rev-vdW-DF2 run on the reaction MoCl4* → MoCl3* + Cl* on Mo(321) (remark: it probably has a faster way to split; a reactant or product has no intact minimum; further bonds break past the saddle) finished: Mo–Cl distance in the transition state, breaking bond = 2.65 angstrom, imaginary frequency of the transition state (magnitude, rigid slab) = 36 cm⁻¹, net Bader charge on the adsorbate in the activated complex = -1.73 e, ΔZPE‡ (forward) = -0.01 eV